When a Zr dopant on an Al site complexed with a N interstitial (Zr<sub>Al</sub>–N<sub>i</sub>) in wurtzite AlN (charge +1, spin 1/2, about C1 symmetry, nucleus: N with 1 N at 1.34 Å, 1 Al at 1.79 Å and 1 Zr at 2.06 Å, part of the defect and with the most spin) is calculated with r2SCAN on HSE06 geometries, the ¹⁴N nuclear quadrupole coupling constant is -4.09 MHz and the Voronoi spin population of the atom is 0.565 electrons. We ran DFT-r2SCAN on an O atom (bonded to 3 In and 1 Zn; 2.99 Å from the defect) at an O vacancy (charge +2; the missing O was bonded to 1 In and 2 Ga; nearest metals Ga at 2.1 Å, Ga at 2.2 Å, In at 2.8 Å, In at 3.4 Å and In at 3.5 Å) in amorphous 3:1:1 indium-gallium-zinc oxide (remark: not checked against measurements; a learned potential made the glass; without the cell's charged background, about 0.2 eV higher per unit of positive charge; with the core hole its sign may differ) and found that its ΔE<sub>B</sub>(O 1s, initial state) with respect to the pristine-film O average is 0.12 eV and its O 1s BE shift (initial state only, same atom, defective minus pristine) is 0.25 eV. We ran LAK on r2SCAN geometries on an H atom (neighbours In at 1.78 Å (which has 4 O), Ga at 1.94 Å (4 O); nearest O at 2.36 and 2.42 Å) at an O vacancy with one H 2.6 Å away (charge -1; as H on metal; the missing O was bonded to 3 In; the metals nearest to the vacant site are In at 1.5 Å, In at 2.0 Å, In at 2.3 Å, Ga at 3.1 Å and Zn at 3.2 Å) in amorphous 2:3:1 indium-gallium-zinc oxide (remark: such values missed their lab check, which had only other elements; a learned potential made the glass; metals trap two of the electrons, and in HSE06 such forms are almost never as stable as charge +1) and found that its C_Q(²H) is 0.049 MHz and its asymmetry η<sub>Q</sub> of the quadrupole coupling tensor is 0.57. When the reaction SiCH3* → CH3* + Si* on Si-terminated TaSi2(10-12) precovered with 11.8 Si per nm² (1.53 nm² cell) is calculated with rev-vdW-DF2 (remark: not checked against measurements; the surface itself rearranges), the surface reaction energy ΔE, each adsorbate in its own cell is -0.40 eV. We ran DFT-HSE06 on a C dopant on an O site complexed with a Zr dopant on a Hf site (CO–ZrHf) in ferroelectric orthorhombic HfO<sub>2</sub> (charge -1, spin 1/2, on the O site with 4 Hf at a mean 2.18 Å, about C1 symmetry, nucleus: O with 4 Hf at 2.12 to 2.27 Å, 2.53 Å from the atom with the most spin) (remark: this charge is never the stable one; the electron may be partly the host's own) and found that its N<sub>p</sub>↑ − N<sub>p</sub>↓ in the atom's PAW sphere is 0.049 electrons. We ran r2SCAN ΔSCF on r2SCAN+rVV10 geometries on a C atom (bonded to 3 H and C; one of 4 alike) of intact adsorbed Ti(OEt)4 on hydroxylated α-Al<sub>2</sub>O<sub>3</sub>(0001) (15.3 bridging OH/nm²) (coverage 0.73 per nm²) (remark: not checked against measurements) and found that its core-level C 1s binding-energy shift (relative to C bonded to 3 H and C in gaseous Ti(OEt)4) is -0.76 eV, its initial-state part of the C 1s shift (relative to C bonded to 3 H and C in gaseous Ti(OEt)4) is 0.01 eV and its final-state (screening) part of the C 1s shift (relative to C bonded to 3 H and C in gaseous Ti(OEt)4) is -0.77 eV. When a Zn atom (bonded to 4 O at 1.90 to 1.98 Å) in amorphous 5:1:6 indium-gallium-zinc oxide (defect-free, quenched sample 6) is calculated with LAK on r2SCAN geometries (remark: such values missed their lab check; a learned potential made the glass), the ⁶⁷Zn NMR quadrupolar coupling parameter C_Q is 18.5 MHz. We ran HSE06 ΔSCF on r2SCAN geometries on an Y dopant on a Hf site complexed with interstitial H (Y<sub>Hf</sub>–H<sub>i</sub>) in ordered Hf<sub>0.5</sub>Zr<sub>0.5</sub>O<sub>2</sub> (space group Pc) (polar orthorhombic phase, Hf and Zr in alternate (001) planes, charge -2, atom: Y with 7 O at 2.23 to 2.43 Å and 1 H at 2.38 Å, part of the defect) (remark: such values missed their lab check, which had only other elements) and found that its Y 3d BE shift referenced to the yttrium-on-hafnium defect with charge -1 is 0.11 eV. We ran DFT-PBEsol on diffusion of the Si self-interstitial along the coincidence interface of tetragonal MoSi2(110) with Si-terminated 3C-SiC(111) (matched at 4:9 surface cells, rotated by 0.1°, SiC strained by -2% and -2.3%) (remark: the same calculation in r2SCAN missed its lab check; an idealized interface) and found that its migration barrier in the easiest direction minus the bulk's, plus the segregation energy is -2.15 eV. When the reaction Cl(surface) + HF(g) → F(surface) + HCl(g) on F-exchanged Ge(100)-(2×1):Cl (one Cl per dimer atom) with 3.1 Cl per nm² converted to F (1.28 nm² cell) is calculated with rev-vdW-DF2//r2SCAN+rVV10 (remark: r2SCAN+rVV10 missed its lab check on metals), the mean ΔE<sub>rxn</sub> from zero up to this coverage is 0.37 eV and the avg. reaction energy, initial coverage 1.6 nm⁻², final coverage as stated is 0.36 eV. When the reaction Ru(cymene)* → Ru(cyclo[C(CH(CH2)(CH3))CHCHC(CH3)CHCH])* + H* on Ru(10-15) (cymene: p-cymene) is calculated with harmonic transition-state theory on r2SCAN+rVV10//rev-vdW-DF2 (remark: the same calculation in rev-vdW-DF2 missed its lab check on barriers; an adsorbate's ring lies on the surface, and has nearly left its metal), the log10 of the forward rate constant in s⁻¹ at 200 °C is 9.4, the log10 of the forward rate constant in s⁻¹ at 300 °C is 10.0 and the log10 of the forward rate constant in s⁻¹ at 400 °C is 10.5. When O on As's site next to Sn on Ga's site in zinc-blende GaAs (space group F-43m) (charge +1, spin 1/2, about C3v symmetry, nucleus: O with 3 Ga at 2.02 to 2.03 Å, part of the defect, 2.97 Å from the atom with the most spin) is calculated with PBEsol on HSE06 geometries (remark: this charge is never the stable one), the Fermi contact hyperfine coupling a<sub>iso</sub> of ¹⁷O is -80.0 MHz, the A<sub>dip</sub>(¹⁷O) (A∥ = A<sub>iso</sub> + 2A_dip) is -8.91 MHz, the ¹⁷O NQCC is 5.99 MHz and the Voronoi spin population of the atom is 0.092 electrons. When the second intermediate of the Si(OSiH<sub>3</sub>)<sub>2</sub>(OH)–OH cluster (modelling SiO<sub>2</sub>) during hydrolytic cleavage of its Si–O bond in water (3 further explicit waters, in pure water, associative path; at this point: adduct) is calculated with ωB97M-V/SMD//B3LYP-D4, the bond order (Wiberg) of the Si–O linkage to the departing fragment is 0.66, the partial charge on the central Si from IAO population analysis is 1.86 e and the leaving O atom charge (IAO) is -0.87 e. When a Si atom (in ClH2Si; bonded to 2 H and Cl, and to 3 Ta of the surface) of the adsorbed product of the step SiH2Cl2 → SiH2Cl* + Cl* on pristine tantalum (110) substrate (coverage 0.81 per nm²) is calculated with PBEsol ΔSCF on r2SCAN+rVV10 geometries (remark: its lab check passed, but had no case like this; the product may have lower forms), the Si 2p3/2 binding energy (referenced to the Fermi level, calibrated to one measured line) is 100.16 eV. When wurtzite ZnO doped with 8.33% Be on the cation sites ((0001) film at +3% biaxial strain, one quasi-random Zn44Be4O48 cell, uniform polarization reversal through the layered hexagonal structure) is calculated with DFT-r2SCAN (remark: not checked against measurements), the polarisation switching barrier is 129.6 meV per formula unit, the E<sub>reversed</sub> − E<sub>initial</sub> (dopants fixed in place) is 0.1 meV per formula unit and the switched charge density along c divided by two (P<sub>s</sub>) is 75.1 μC cm⁻². When a Hf dopant on a Si site complexed with interstitial Li (Hf<sub>Si</sub>–Li<sub>i</sub>) in alpha-quartz SiO<sub>2</sub> (space group P3<sub>2</sub>21) (charge 0, spin 1/2, about C2 symmetry, nucleus: O with 1 Si at 1.60 Å and 1 Hf at 1.94 Å, 1.94 Å from the atom with the most spin, mean of 2 alike) is calculated with PBEsol on HSE06 geometries (remark: this charge is never the stable one), the Fermi contact hyperfine coupling a<sub>iso</sub> of ¹⁷O is -13.6 MHz, the A<sub>dip</sub>(¹⁷O) (A∥ = A<sub>iso</sub> + 2A_dip) is -1.02 MHz, the ¹⁷O NQCC is -2.38 MHz and the Voronoi spin population of the atom is 0.041 electrons.